Relaxed structures from a DFT study of Ti substituting for Co at the coincidence interface of Si-terminated CoSi2(111) with N-terminated WC-type TaN(0001)

They can include metastable forms and reference structures, such as a clean host or a free molecule. Learned potentials proposed many of the starting structures, and made any amorphous part.

A slab (Co34N48Si70Ta36Ti), relaxed in r2SCAN with the first 45 atoms held:
189
Lattice="9.3964 3.255 0 -7.5171 6.51 0 0 0 36.38" pbc="T T F"
Ta 7.834 2.741 13.385
Ta 1.243 6.477 13.397
Ta -1.62 7.061 13.447
Ta -4.402 7.584 13.423
Ta 0.34 1.654 13.502
Ta 5.021 3.206 13.506
Ta 2.19 3.766 13.502
Ta -0.641 4.386 13.514
Ta -3.502 4.877 13.504
Ta 6.88 5.431 13.491
Ta 4.037 5.917 13.502
Ta 3.084 8.672 13.487
N -1.221 1.073 14.719
N 1.466 8.096 14.665
N -2.223 3.815 14.759
N 5.325 4.849 14.752
N -0.349 6.086 14.77
N -5.903 7.038 14.83
N 4.295 7.526 14.759
N -1.121 8.677 14.821
N 3.455 2.626 14.873
N 0.604 3.313 14.901
N 2.375 5.402 14.858
N -3.159 6.54 14.853
Si 0.085 7.573 15.648
Si -4.241 7.507 15.932
Si 1.646 4.193 16.083
Si -0.588 0.895 16.301
Si -2.207 4.074 16.448
Si 5.314 4.475 16.415
Si 3.679 7.435 16.369
Co -2.213 6.383 16.715
Co -6.064 6.495 16.767
Co 6.92 2.899 16.895
Co 3.489 3.047 16.857
Co 1.75 6.306 16.904
Co -0.223 3.015 17.001
Co 5.385 6.49 17.513
Si -0.274 5.268 17.642
Si -4.089 5.486 17.621
Si 1.522 8.485 17.634
Si -2.158 1.924 17.802
Si 5.203 1.877 17.822
Si 1.625 2.029 17.787
Si 3.479 5.184 17.825
N 1.542 0.548 6.513
N 6.242 2.172 6.504
N 3.427 2.716 6.516
N 0.609 3.262 6.521
N -2.211 3.803 6.524
N 8.124 4.349 6.513
N 5.307 4.886 6.523
N 2.492 5.427 6.514
N -0.333 5.969 6.507
N -3.156 6.51 6.512
N 4.364 7.598 6.519
N 1.545 8.142 6.5
Ta 3.112 1.078 7.578
Ta 0.295 1.626 7.587
Ta 7.812 2.709 7.564
Ta 4.995 3.249 7.584
Ta 2.177 3.792 7.588
Ta -0.644 4.336 7.591
Ta -3.465 4.875 7.592
Ta 6.874 5.423 7.594
Ta 4.058 5.961 7.593
Ta 1.237 6.503 7.567
Ta -1.587 7.045 7.571
Ta 3.113 8.674 7.578
N 1.546 0.539 9.144
N 6.243 2.166 9.133
N 3.429 2.708 9.148
N 8.127 4.347 9.144
N 2.493 5.413 9.145
N -0.334 5.957 9.137
N -3.154 6.499 9.143
N 1.551 8.132 9.128
N 0.609 3.253 9.154
N -2.212 3.794 9.157
N 5.308 4.878 9.156
N 4.368 7.585 9.152
Ta 7.815 2.714 10.536
Ta 1.236 6.502 10.54
Ta -1.587 7.046 10.549
Ta 3.113 1.078 10.553
Ta 0.297 1.63 10.57
Ta 4.996 3.251 10.568
Ta 2.177 3.79 10.571
Ta -0.647 4.336 10.576
Ta -3.468 4.873 10.576
Ta 6.873 5.427 10.578
Ta 4.056 5.958 10.577
Ta 3.114 8.673 10.558
N 1.54 0.534 12.001
N -1.255 1.105 11.991
N 6.249 2.165 11.976
N 3.439 2.707 12.006
N 0.612 3.267 12.024
N -2.214 3.808 12.03
N 5.311 4.867 12.024
N 2.49 5.401 11.996
N -0.342 5.971 11.979
N -3.158 6.495 11.992
N 4.35 7.582 12.02
N 1.55 8.13 11.952
Si 7.146 2.965 19.211
Si -2.167 6.25 19.151
Si -5.999 6.287 19.153
Si 1.563 6.269 19.195
Si -0.304 3.003 19.269
Si 3.429 3.008 19.253
Si 5.28 6.142 19.614
Co -4.086 5.128 19.853
Co 1.536 8.438 19.933
Co 1.572 1.892 20.032
Co 5.278 1.868 20.039
Co -0.321 5.188 19.953
Co 3.377 5.132 20.097
Co 7.215 5.119 20.059
Si -0.297 0.809 20.807
Si -2.176 4.09 20.767
Si 1.506 4.059 20.816
Si -4.1 7.278 20.784
Si -0.327 7.335 20.779
Si 3.385 7.358 20.785
Si 5.301 4.006 20.851
Si -4.095 5.14 22.248
Si 1.547 1.893 22.339
Si 5.303 1.88 22.346
Si -0.329 5.163 22.297
Si 1.546 8.414 22.289
Si 3.412 5.141 22.381
Si 7.191 5.129 22.364
Co -2.215 4.068 23.038
Co -0.32 0.795 23.111
Co 1.527 4.062 23.108
Co 5.299 4.051 23.121
Co -4.1 7.288 23.068
Co -0.314 7.328 23.08
Co 3.422 7.335 23.072
Si -2.204 6.228 23.815
Si 5.305 6.24 23.843
Si -0.352 2.976 23.858
Si 3.412 2.955 23.857
Si 7.189 2.975 23.879
Si -5.966 6.225 23.889
Si 1.551 6.238 23.873
Si -2.226 4.061 25.338
Si -0.309 0.789 25.417
Si 1.535 4.059 25.401
Si 5.303 4.066 25.405
Si -4.082 7.317 25.368
Si -0.319 7.337 25.387
Si 3.409 7.309 25.378
Co -2.201 6.23 26.095
Co 5.296 6.243 26.14
Co -0.363 2.979 26.158
Co 3.424 2.971 26.164
Co 7.185 2.991 26.192
Co -5.913 6.2 26.216
Co 1.535 6.23 26.194
Si 1.542 1.878 26.91
Si 5.305 1.89 26.932
Si -0.337 5.14 26.944
Si 3.414 5.141 26.929
Si 1.556 8.412 26.946
Si -4.032 5.122 27.041
Si 7.162 5.155 26.962
Si -2.166 6.26 28.313
Si -0.36 2.977 28.407
Si 3.414 2.955 28.45
Si 5.235 6.195 28.383
Si 7.157 3.005 28.491
Si -5.848 6.178 28.531
Si 1.515 6.241 28.498
Co 1.498 1.9 29.173
Co 3.399 5.133 29.237
Co 1.56 8.463 29.219
Co -0.431 5.169 29.313
Co 7.073 5.215 29.321
Co -2.231 8.311 29.262
Si -0.377 0.857 29.837
Si 1.506 4.048 29.851
Si 5.242 3.957 29.873
Ti -3.648 4.952 29.868
Si 3.321 7.311 29.944
Si -0.265 7.389 29.868
Si -4.205 7.46 29.977
Si -1.52 3.65 30.457
